compound & symmetry & functional & ΔH$_{f}$ [eV per atom] \\
\hline
KPSSe$_{2}$ & Immm & hybrid DFT (HSE06) & -0.6 \\